DFT results

| formula | symmetry | case | method | remark | result |
|---|---|---|---|---|---|
| cubic Ac3 Bi1 O1 | No. 221 | (110) slab | r2SCAN+rVV10 | perhaps lowered by a distortion | surface formation energy 0.6 J m⁻² |
| monoclinic Be1 Ca1 I4 | No. 14 | - | HSE06 | - | calculated lowest direct bandgap 4.62 eV; calculated band gap with SOC 4.31 eV |
| CuThNS | R-3m | - | r2SCAN | - | net magnetic moment μ 0.0 μB/atom |
| trigonal Al8 C6 Zr9 | No. 147 | - | r2SCAN | - | V/N 16 Å³/atom |
| cubic ordered Hg₀.₂₅Cd₀.₇₅Te | No. 215 | - | r2SCAN+rVV10 | - | crystal density 6.28 g/cm³; signed distance to the hull of all other phases (positive above) 4 meV atom⁻¹; cohesive energy per atom 2.27 eV/atom |
| orthorhombic Pt1 Si1 Zr1 | No. 62 | (013) slab | r2SCAN | - | surface formation energy 2.1 J m⁻² |
| AuSc31Se32S16 | C2/m | - | r2SCANh | - | net magnetic moment μ 0.0 μB/atom |
| triclinic Br1 Cl1 Hg11 I2 O4 | No. 1 | - | r2SCAN+rVV10 | - | net magnetic moment μ 0.0 μB/atom |
| ZnIn2TiO6 | R3 | - | HSE06 | - | calculated band gap 4.2 eV |
| cubic Be7 Sn1 Te32 Zn24 | No. 215 | (110) slab | r2SCAN | - | surface formation energy 0.3 J m⁻² |
| trigonal Co2 O6 Te1 Ti1 | No. 147 | - | r2SCAN+U+rVV10 | - | net magnetic moment μ 0.0 μB/atom |
| cubic As1 Ni1 Sc1 | No. 216 | - | r2SCAN | - | net magnetic moment μ 0.0 μB/atom |